DFT results

Crystal & Symmetry & Case & Theory & Remark & Result & measured \\
\hline
AgLa$_{2}$Si$_{2}$ & C2/m, No. 12 & (010) slab, 6.6 Å film & PBEsol & - & mean distance to the closest neighbouring atom 2.718 Å; film thickness measured between the outermost atomic centers 4.583 Å; minimum interatomic distance 2.344 Å & - \\
CdMgSTe & R3m, No. 160 & (11$\bar{2}$0) slab, 8.6 Å film & r2SCAN+D3(BJ)-ATM & - & theoretical bandgap energy 2.2 eV & - \\
Cu$_{3}$Rh & I4/mmm, No. 139 & (100) slab, 7.3 Å film & r2SCAN & - & density of states within about 0.2 eV of the Fermi energy 0.752 states/eV per atom & - \\
RbFr$_{5}$H$_{2}$Cl$_{4}$ & Cm, No. 8 & close pair & r2SCANh & - & theoretical largest energy gap near the Fermi level 3.663 eV; theoretical occupied-unoccupied gap 3.663 eV & - \\
NiZr$_{3}$O & Cmcm, No. 63 & - & PBEsol+DMFT & - & theoretical bandgap energy 0.0 eV & - \\
Zr$_{3}$O & P6$_{3}$22, No. 182 & - & HSE06 & - & density of states within about 0.2 eV of the Fermi energy 0.474 states/eV per atom & - \\
TiO & P-62m & Pb substituting for Ti (3-fold site), 1 in 18 & PBEsol & - & substitution energy 4.8 eV & - \\
Mn$_{2}$BaGe$_{2}$ & I4/mmm, No. 139 & - & HISS & - & net magnetic moment μ 1.6 μ_B/atom & - \\
Sn$_{2}$GaSb & I$\bar{4}$2d, No. 122 & Cd-for-Ga substitution (CdGa), 1 in 8 & PBEsol & - & density of states within about 0.4 eV of the Fermi energy 0.162 states/eV per atom & - \\
Ti$_{2}$Hf$_{2}$Se$_{5}$Te$_{3}$ & Pm, No. 6 & 2D sheet, 3 layers & r2SCAN+D3(BJ) & - & mean distance to the closest neighbouring atom 2.633 Å; vertical distance between the top and bottom atoms 16.57 Å; average interlayer distance d 6.471 Å & - \\
ordered BeS$_{0.5}$Se$_{0.5}$ & P$\bar{4}$m2, No. 115 & As-for-S substitution (AsS), 1 in 16 & TASK & - & net spin magnetization integrated over the cell 1 μ_B; largest on-site spin moment 0.262 μ_B & - \\
Co$_{3}$Ru$_{2}$ & - & film with its surfaces parallel to the (001) planes, about 13 Å thick ({110} on the underlying cubic axes), with Ir for the outermost Ru & vdW-DF-C09 & - & work function 4.8 eV & - \\
ZrNbAlC & P63mc & Ga substituting for Al, 1 in 8 & PET-OMAD-S (machine-learned potential) & - & substitution energy -0.2 eV & - \\
Ir$_{2}$Nb$_{3}$Ti$_{3}$ & R32, No. 155 & - & HSE06 & - & density of states within about 0.4 eV of the Fermi energy 0.611 states/eV per atom & - \\
Sn$_{2}$O$_{3}$ & C2/m, No. 12 & 2D sheet, 1 layer & HSE06+D3(BJ) & - & IP 5.9 eV & - \\
Ca$_{2}$NH & R$\bar{3}$m, No. 166 & (11$\bar{2}$0) slab, 3.5 Å film & HSE06 & - & IP 3.1 eV & - \\
OsK$_{2}$CsO$_{4}$ & I$\bar{4}$m2, No. 119 & (100) slab, 9.6 Å film & r2SCAN & - & IP 3.3 eV & - \\
SnFeMnTa & F$\bar{4}$3m, No. 216 & (110) slab, 12.9 Å film & LDA & doubtful: it includes the strain energy of another functional's geometry & surface formation energy 3.0 J/m2 & - \\
Ga$_{3}$Au$_{4}$La & P4/mmm, No. 123 & Al-for-Ga substitution (AlGa) (5-fold site), 1 in 12 & SG4 & - & density of states within about 0.4 eV of the Fermi energy 0.438 states/eV per atom & - \\
Mo$_{4}$NbTa$_{2}$Ti & R$\bar{3}$m, No. 166 & - & MACE-MPA-0 (machine-learned potential) & without LO-TO splitting & highest phonon wavenumber at q = 0 (without LO–TO splitting) 225 1/cm & - \\
HgCd$_{3}$SeS$_{3}$ & Amm2, No. 38 & - & MS2 & - & formation energy per atom -0.5 eV/atom & - \\
Cu$_{7}$Pd$_{2}$ & P$\bar{3}$1m, No. 162 & (10$\bar{1}$0) slab, 7.8 Å film & SevenNet-0 (machine-learned potential) & - & surface formation energy 1.5 J/m2 & - \\
chalcopyrite InCuTe$_{2}$ & - & - & evGW0@r2SCAN & - & theoretical largest energy gap near the Fermi level 0.509 eV; theoretical occupied-unoccupied gap 0.509 eV & band gap = 1.01 eV (chalcopyrite) \\
WVNbTa & F$\bar{4}$3m, No. 216 & (110) slab, 6.7 Å film & HSE06 & doubtful: it includes the strain energy of another functional's geometry & surface formation energy 2.8 J/m2 & - \\